DFT results

Q: What does r²SCAN give for a neutral missing Se atom in tetragonal ordered Mg0.25Zn0.75Se (I-42m)?
A: The ΔM_tot per vacancy is 0.00 Bohr magnetons.

Task: estimate the r²SCAN result for a neutral missing Ga atom in monoclinic In2Ga4O9 (C2/m).
Answer: ΔM_tot per vacancy 1 Bohr magnetons